Simulation summary

AlSb (F-43m) with Be on 6.25% of the Al sites (1.1×10²¹ cm⁻³), periodic array of neutral dopants, at the undoped r2SCAN+rVV10 lattice, no spin-orbit coupling by LAK on r2SCAN geometries (remark: the same calculation in HSE06 missed its lab check) -> hole effective mass from the plasma frequency 0.442 m_e, unscreened Drude plasma energy 1.83 eV
InAlP2, P-4m2 phase, with 1.56% of P replaced by C (3.4 × 10^20 cm^-3), atomically ordered alloy, neutral dopants on a regular lattice, r2SCAN cell of the dopant-free crystal, SOC off by TASK on r2SCAN geometries (remark: the same calculation in HSE06 missed its lab check) -> hole effective mass from the plasma frequency 0.592 m_e, unscreened Drude plasma energy 0.890 eV
ZnTe (F-43m) with 6.25% of the Zn atoms replaced by Cu (1.1×10²¹ cm⁻³), periodic impurity array (q = 0), undoped r2SCAN+rVV10 latt. params., w/o SOC by r2SCAN (remark: the same calculation in HSE06 missed its lab check; the mass is rough, as the band is strongly mixed) -> hole effective mass from the plasma frequency 0.577 m_e, unscreened Drude plasma energy 1.63 eV
2H-MoSe2 (space group P63/mmc) with P replacing 1% of the Se atoms (3.2×10²⁰ cm⁻³), layered crystal in bulk form, neutral dopant superlattice, r2SCAN+rVV10 cell parameters of the undoped host, SOC excluded by LAK on r2SCAN+rVV10 geometries (remark: the same calculation in HSE06 missed its lab check; the mass is rough, as the band is strongly mixed) -> hole effective mass from the plasma frequency 1.05 m_e, unscreened Drude plasma energy 0.651 eV